## enargite-type copper selenophosphate
DFT (r2SCAN) results
r2SCAN electronic dielectric constant: 12.42

## RuNbP in Pnma, No. 62
DFT (r2SCAN) results
mean atomic volume: 14 Å³ per atom

## Li2FeTiO4 in Cm
r2SCAN+U results
mean atomic volume: 9 Å³ per atom

## Mg3Hg2Se5 in I-4m2
HSE06 with spin-orbit coupling where it matters, at 300 K results
density of states effective mass of holes calculated with the HSE06 hybrid functional: 1.11 m₀

## Zn16Tl15Li16NaS32 in P1, No. 1
r2SCANh results
ΔEf: -1.0 eV/atom

## Be8VSi7As12P4 in P1, No. 1
hybrid DFT (HSE06) results
calculated Eg: 1.1 eV

## Rh2Sb in Pnma, No. 62
DFT (r2SCAN) results
magnetic moment: 0.0 μB per atom

## half-Heusler BiNiY
hybrid DFT (HSE06) results
calculated smallest direct gap: 1.19 eV
calculated band gap including spin-orbit coupling: 0.16 eV